1. Ti(cyclo[CCHCHCHCH]) adsorbed on Si-terminated C54-TiSi2(111) precovered with 8.8 Si per nm², supercell area of 1.36 nm²: r2SCAN+rVV10//rev-vdW-DF2 (remark: the same calculation in rev-vdW-DF2 missed its lab check on clean surfaces) formation energy (against Ti(s), CH4(g) and H2(g)) 3.77 eV, change in adsorption energy from the clean surface (positive if weaker) -0.84 eV
2. cyclo[C(C(CH)(CH3))CHCHC(CH3)(O)CHCH] adsorbed on Ru(10-11): optB88-vdW//rev-vdW-DF2 (remark: the same calculation in rev-vdW-DF2 missed its lab check) formation energy (against CH4(g), H2O(g) and H2(g)) 7.23 eV
3. CH3CNH/Rh(111): optB88-vdW//rev-vdW-DF2 (remark: the same calculation in rev-vdW-DF2 missed its lab check) formation energy (against CH4(g), NH3(g) and H2(g)) 1.28 eV
4. CHCCHC/Ir(111): optB88-vdW//rev-vdW-DF2 (remark: the same calculation in rev-vdW-DF2 missed its lab check) formation energy (against CH4(g) and H2(g)) 4.47 eV
5. interstitial F in amorphous In-Ga oxide (In:Ga = 1:5), at a site where it rests at charge -1 as a fluoride ion, with F bonded to Ga at 1.96 Å, In at 2.23 Å, Fermi level at the conduction band minimum, against ½F2: DFT (r2SCAN) (remark: a learned potential made the glass; not checked against measurements; one site in one model) formation energy (charge -1) -3.30 eV
6. Ga on Al's site near the interface of amorphous Al2O3 on amorphous InGaZnO4, 0.5 Å into the amorphous Al2O3 from interface 1, at a site bonded to 4 O, Fermi level at the VBM of amorphous InGaZnO4, against α-Ga and fcc Al: hybrid DFT (HSE06) (remark: one site in one model; a hybrid's energy for a metal is a doubtful reference; not checked against measurements) formation energy (charge 0) 3.08 eV
7. c-C(CCH2)CHCH(O)CHCHCH/Mo(111): RPBE//rev-vdW-DF2 (remark: the same calculation in rev-vdW-DF2 missed its lab check) formation energy (against CH4(g), H2O(g) and H2(g)) 9.50 eV
8. acac adsorbed on Al-terminated RuAl(100), acac: acetylacetonate: optB88-vdW//rev-vdW-DF2 (remark: the same calculation in rev-vdW-DF2 missed its lab check) formation energy (against CH4(g), H2O(g) and H2(g)) 2.51 eV
9. one N atom replacing one O atom in amorphous In-Ga-Zn oxide (In:Ga:Zn atomic ratio 1:3:2), O site, original bond lengths 1.87 Å (Ga), 2.07 Å (In), 2.07 Å (In), Fermi energy at the CBM, relative to ½N2 and ½O2: hybrid DFT (HSE06) (remark: a learned potential made the glass; not checked against measurements, and a related check on crystals missed; a single hole may be bound too weakly; one site in one model) formation energy (charge 0) 4.62 eV
10. MoN adsorbed on the Mo/N-terminated (001) surface of β-Mo2N: rev-vdW-DF2 (remark: this method missed its lab check) formation energy (against Mo(s), NH3(g) and H2(g)) 1.34 eV
11. Hf(HN(CH3)2)N adsorbed on Hf/N-terminated HfN(100): rev-vdW-DF2 (remark: this method missed its lab check; the program warned about an electronic state) formation energy (against Hf(s), CH4(g), NH3(g) and H2(g)) 1.04 eV
12. a-InGaZnO4 with interstitial H, mean over 3 sites with 3 In around the hydroxyl's O, Fermi level at the conduction band minimum, against ½H2: hybrid DFT (HSE06) (remark: a learned potential made the glass; not checked against measurements) formation energy (charge +1) -0.60 eV
13. CH3CH(CH3)NCHCHNC(CH)CH3 adsorbed on Al/Ni-terminated NiAl(110): optB88-vdW//rev-vdW-DF2 (remark: the same calculation in rev-vdW-DF2 missed its lab check) formation energy (against CH4(g), NH3(g) and H2(g)) 7.33 eV
14. AlHF adsorbed on the Al/Ir-terminated IrAl(110) surface: optB88-vdW//rev-vdW-DF2 (remark: the same calculation in rev-vdW-DF2 missed its lab check; a bond is so stretched that an adsorbate may be little more than its pieces) formation energy (against Al(s) and HF(g)) -3.67 eV
15. one N atom replacing one O atom in amorphous In-Ga-Zn oxide (In:Ga:Zn atomic ratio 3:2:1), O site, d(In–O) = 2.08, 2.13, 2.27 Å in the defect-free cell, E_F = E_CBM, chemical potentials from ½N2 and ½O2: DD-PBE0 (remark: a learned potential made the glass; not checked against measurements, and a related check on crystals missed; one site in one model) formation energy (charge +1) 5.46 eV, formation energy (charge -1) 3.25 eV
16. Ti(NH)I3 adsorbed on the N/Ti-terminated TiN(100) surface: RPBE//rev-vdW-DF2 (remark: the same calculation in rev-vdW-DF2 missed its lab check) formation energy (against Ti(s), HI(g), NH3(g) and H2(g)) -5.33 eV
17. adsorbed CH2N species on the N-terminated (10-11) facet of ε-phase TaN: r2SCAN+rVV10//rev-vdW-DF2 (remark: the same calculation in rev-vdW-DF2 missed its lab check) formation energy (against CH4(g), NH3(g) and H2(g)) -0.34 eV
18. interstitial Cl in amorphous In-Ga-Zn oxide (In:Ga:Zn = 5:1:6), at a site where it rests at charge -1 as a chloride ion, with Cl bonded to Zn at 2.31 Å, Zn at 2.37 Å, In at 2.98 Å, Fermi level at the conduction band minimum, against ½Cl2: HISS (remark: a learned potential made the glass; not checked against measurements; one site in one model) formation energy (charge -1) -1.23 eV
19. Hf(cyclo[CCHCHCHCH])Cl3 adsorbed on Si-terminated HfSi(210) (axes b < c < a): rev-vdW-DF2 (remark: this method missed its lab check) formation energy (against Hf(s), CH4(g), HCl(g) and H2(g)) -1.68 eV
20. atomic Al adsorbed on Al/Rh-terminated RhAl(110): RPBE//rev-vdW-DF2 (remark: the same calculation in rev-vdW-DF2 missed its lab check) formation energy (against Al(s)) -0.36 eV
21. vacant O site near the boundary between non-crystalline HfO2 and non-crystalline InGaZnO4, at a depth of 1.4 Å in amorphous InGaZnO4 from interface 1, with 1 Ga and 2 Zn nearest neighbors, E_F = E_VBM of a-InGaZnO4, relative to molecular O2: hybrid DFT (HSE06) (remark: one site in one model; includes a wider rearrangement of the stack; the carrier is trapped on other atoms nearby; not converged with the cell's size; not checked against measurements) formation energy (charge +1) -1.13 eV, formation energy (charge 0) 1.49 eV